First-principles data

transition-state theory on rev-vdW-DF2 on r2SCAN+rVV10 geometries run on one Ne atom on free-standing monolayer 1H-WSe2 with two Se vacancies, one in each face and as close as they can be (remark: not checked against measurements; bonds of the sheet break open; new bonds form within the sheet; rough, by a factor of ten or more; no tunnelling) finished: base-10 logarithm of the membrane-crossing rate per opening in s⁻¹ from the gas phase at 1 bar and 25 °C = -76.7, base-10 logarithm of the membrane-crossing rate per opening in s⁻¹ from the gas phase at 1 bar and 400 °C = -30.3
transition-state theory on RPBE-D3(0) on r2SCAN+rVV10 geometries run on one Ar atom on free-standing monolayer h-BN with a single N vacancy, the relaxed defect's two sides differ, and one is called the upper (remark: not checked against measurements; rough, by a factor of ten or more; no tunnelling) finished: base-10 logarithm of the membrane-crossing rate per opening in s⁻¹ from the gas phase at 1 bar and 25 °C = -146.9, base-10 logarithm of the membrane-crossing rate per opening in s⁻¹ from the gas phase at 1 bar and 400 °C = -61.9
transition-state theory on rev-vdW-DF2 on r2SCAN+rVV10 geometries run on atomic selenium (one atom) on a pristine freestanding monolayer h-BN nanosheet (remark: not checked against measurements; bonds of the sheet break open; the atom probably desorbs more easily than it passes; rough, by a factor of ten or more; no tunnelling) finished: log_10[k(25 °C)/s⁻¹] for crossing the sheet-penetration barrier from the site where it lands = -113.8, log_10[k(400 °C)/s⁻¹] for crossing the sheet-penetration barrier from the site where it lands = -44.0
transition-state theory on HSE06-D3(BJ) on r2SCAN+rVV10 geometries run on single Kr atom on freestanding graphene with a pore formed by removing one C₆ ring and replacing the 6 edge atoms with N (remark: not checked against measurements; rough, by a factor of ten or more; no tunnelling) finished: base-10 logarithm of the membrane-crossing rate per opening in s⁻¹ from the gas phase at 1 bar and 25 °C = -13.1, base-10 logarithm of the membrane-crossing rate per opening in s⁻¹ from the gas phase at 1 bar and 400 °C = -2.5
transition-state theory on HSE06-D3(BJ) on r2SCAN+rVV10 geometries run on one H2 molecule on free-standing graphene with a divacancy (remark: not checked against measurements; the molecule can also react with the sheet; rough, by a factor of ten or more; no tunnelling) finished: base-10 logarithm of the membrane-crossing rate per opening in s⁻¹ from the gas phase at 1 bar and 25 °C = -68.6, base-10 logarithm of the membrane-crossing rate per opening in s⁻¹ from the gas phase at 1 bar and 400 °C = -26.9
transition-state theory on HSE06-D3(BJ) on r2SCAN+rVV10 geometries run on one CO2 molecule on free-standing monolayer h-BN with a ten-atom hole (two fused rings) whose 8 rim atoms each carry one H, the relaxed defect's two sides differ, and one is called the upper (remark: not checked against measurements; rough, by a factor of ten or more; no tunnelling) finished: base-10 logarithm of the membrane-crossing rate per opening in s⁻¹ from the gas phase at 1 bar and 25 °C = 2.1, base-10 logarithm of the membrane-crossing rate per opening in s⁻¹ from the gas phase at 1 bar and 400 °C = 4.3
transition-state theory on HSE06-D3(BJ) on r2SCAN+rVV10 geometries run on one He atom on free-standing monolayer 1H-MoS2 with one Mo vacancy (remark: not checked against measurements; rough, by a factor of ten or more; no tunnelling) finished: base-10 logarithm of the membrane-crossing rate per opening in s⁻¹ from the gas phase at 1 bar and 25 °C = -15.4, base-10 logarithm of the membrane-crossing rate per opening in s⁻¹ from the gas phase at 1 bar and 400 °C = -3.0
transition-state theory on r2SCAN+rVV10 run on one Br atom on free-standing monolayer h-BN with a single N vacancy, the relaxed defect's two sides differ, and one is called the upper (remark: not checked against measurements; the atom probably desorbs more easily than it passes; assumes that the spin changes freely; rough, by a factor of ten or more; no tunnelling) finished: log10 of the rate of crossing the barrier through the sheet in s⁻¹ (from where it lands from above, 25 °C) = -99.1, log10 of the prefactor for crossing the barrier through the sheet in s⁻¹ (from where it lands from above, 25 °C) = 11.5, log10 of the rate of crossing the barrier through the sheet in s⁻¹ (from where it lands from above, 400 °C) = -37.4, log10 of the prefactor for crossing the barrier through the sheet in s⁻¹ (from where it lands from above, 400 °C) = 11.5
transition-state theory on r2SCAN+rVV10 run on one Kr atom on free-standing monolayer h-BN with a ten-atom hole (two fused rings) whose 8 rim atoms each carry one H, the relaxed defect's two sides differ, and one is called the upper (remark: not checked against measurements; rough, by a factor of ten or more; no tunnelling) finished: base-10 logarithm of the membrane-crossing rate per opening in s⁻¹ from the gas phase at 1 bar and 25 °C = -0.2, base-10 logarithm of the per-pore translocation prefactor in s⁻¹ from the gas phase at 1 bar and 25 °C = 6.0, base-10 logarithm of the membrane-crossing rate per opening in s⁻¹ from the gas phase at 1 bar and 400 °C = 3.4, base-10 logarithm of the per-pore translocation prefactor in s⁻¹ from the gas phase at 1 bar and 400 °C = 6.2
transition-state theory on r2SCAN+rVV10 run on one Ne atom on free-standing graphene with a divacancy whose 4 rim atoms are replaced by O (remark: not checked against measurements; rough, by a factor of ten or more; no tunnelling) finished: base-10 logarithm of the membrane-crossing rate per opening in s⁻¹ from the gas phase at 1 bar and 25 °C = -38.3, base-10 logarithm of the per-pore translocation prefactor in s⁻¹ from the gas phase at 1 bar and 25 °C = 5.4, base-10 logarithm of the membrane-crossing rate per opening in s⁻¹ from the gas phase at 1 bar and 400 °C = -13.7, base-10 logarithm of the per-pore translocation prefactor in s⁻¹ from the gas phase at 1 bar and 400 °C = 5.7
transition-state theory on rev-vdW-DF2 on r2SCAN+rVV10 geometries run on isolated N2 molecule on defect-free, free-standing hexagonal bilayer SiO2 (remark: not checked against measurements; rough, by a factor of ten or more; no tunnelling) finished: base-10 logarithm of the membrane-crossing rate per opening in s⁻¹ from the gas phase at 1 bar and 25 °C = -9.5, base-10 logarithm of the membrane-crossing rate per opening in s⁻¹ from the gas phase at 1 bar and 400 °C = -1.4
transition-state theory on rev-vdW-DF2 on r2SCAN+rVV10 geometries run on one Ar atom on free-standing graphene with a divacancy whose 4 rim atoms are replaced by O (remark: not checked against measurements; rough, by a factor of ten or more; no tunnelling) finished: base-10 logarithm of the membrane-crossing rate per opening in s⁻¹ from the gas phase at 1 bar and 25 °C = -87.5, base-10 logarithm of the membrane-crossing rate per opening in s⁻¹ from the gas phase at 1 bar and 400 °C = -35.6
transition-state theory on HSE06-D3(BJ) on r2SCAN+rVV10 geometries run on one He atom on free-standing graphene with a ten-atom hole (two fused rings) whose 8 rim atoms each carry one H (remark: not checked against measurements; rough, by a factor of ten or more; no tunnelling) finished: base-10 logarithm of the membrane-crossing rate per opening in s⁻¹ from the gas phase at 1 bar and 25 °C = 6.5, base-10 logarithm of the membrane-crossing rate per opening in s⁻¹ from the gas phase at 1 bar and 400 °C = 7.2
transition-state theory on RPBE-D3(0) on r2SCAN+rVV10 geometries run on atomic neon (one atom) on a freestanding monolayer h-BN nanosheet with a single B-site vacancy (remark: not checked against measurements; rough, by a factor of ten or more; no tunnelling) finished: base-10 logarithm of the membrane-crossing rate per opening in s⁻¹ from the gas phase at 1 bar and 25 °C = -47.2, base-10 logarithm of the membrane-crossing rate per opening in s⁻¹ from the gas phase at 1 bar and 400 °C = -17.5
transition-state theory on rev-vdW-DF2 on r2SCAN+rVV10 geometries run on Ar/1H-WS2 (one Ar atom, pristine free-standing monolayer) (remark: not checked against measurements; rough, by a factor of ten or more; no tunnelling) finished: base-10 logarithm of the membrane-crossing rate per opening in s⁻¹ from the gas phase at 1 bar and 25 °C = -228.9, base-10 logarithm of the membrane-crossing rate per opening in s⁻¹ from the gas phase at 1 bar and 400 °C = -98.4
transition-state theory on RPBE-D3(0) on r2SCAN+rVV10 geometries run on freestanding single-vacancy graphene (one C removed) with one S atom on it (remark: not checked against measurements; only between two bound sites, not for getting free; rough, by a factor of ten or more; no tunnelling) finished: log_10[k(25 °C)/s⁻¹] for crossing the sheet-penetration barrier from the site where it lands = -34.3, log_10[k(400 °C)/s⁻¹] for crossing the sheet-penetration barrier from the site where it lands = -8.1
transition-state theory on rev-vdW-DF2 on r2SCAN+rVV10 geometries run on system of one Br atom and an unsupported 1H-WS2 monolayer with one vacant S site in its upper face (remark: not checked against measurements; bonds of the sheet break open; the atom probably desorbs more easily than it passes; rough, by a factor of ten or more; no tunnelling) finished: log10 of the rate of crossing the barrier through the sheet in s⁻¹ (from where it lands from above, 25 °C) = -127.5, log10 of the rate of crossing the barrier through the sheet in s⁻¹ (from where it lands from above, 400 °C) = -49.7
transition-state theory on rev-vdW-DF2 on r2SCAN+rVV10 geometries run on one Br atom on free-standing graphene with a six-atom hole (one ring) whose 6 rim atoms are replaced by O (remark: not checked against measurements; the atom probably desorbs more easily than it passes; rough, by a factor of ten or more; no tunnelling) finished: log_10[k(25 °C)/s⁻¹] for crossing the sheet-penetration barrier from the site where it lands = -12.1, log_10[k(400 °C)/s⁻¹] for crossing the sheet-penetration barrier from the site where it lands = 1.1